{"compound": "Ga₂O₃ in the amorphous state", "system": "Ga atom (neighbours O at 1.84, 1.84 and 1.85 Å; nearest metal Ga at 3.03 Å; 1.67 Å from the defect) with the most spin in its sphere at an O vacancy (charge +1; the missing O was bonded to 3 Ga; nearest metals Ga at 1.7 Å, Ga at 1.9 Å, Ga at 2.1 Å, Ga at 3.0 Å and Ga at 3.5 Å)", "method": "r2SCAN meta-GGA", "remark": "a learned potential made the glass; this form is never the stable one in HSE06", "s-projected atomic spin population (PAW sphere) [electrons]": 0.089, "p component of the local spin magnetization in the PAW sphere [electrons]": 0.095, "d component of the site-projected spin magnetisation (PAW sphere) [electrons]": 0.010}
{"compound": "gaseous SbH(NHMe)2", "system": "name: hydridobis(methylamido)antimony", "method": "CCSD(T)//ωB97X-D3(BJ)", "remark": "not checked against measurements", "IP_vert [eV]": 8.28, "adiabatic IE [eV]": 7.80}